1. BiYTl<sub>2</sub>S<sub>4</sub> [P2/m]: vdW-DF3-opt2 volume 26 Å³/atom
2. ZnPt<sub>3</sub>V<sub>2</sub> [P4/mmm], (110) in-plane biaxial strain of +1.6%: rev-vdW-DF2 volume 14 Å³/atom
3. AlFe<sub>2</sub>Ti [P4/mmm]: r2SCAN volume 12 Å³/atom
4. PtCu<sub>2</sub>Ti [P4/mmm]: PBEsol volume 13 Å³/atom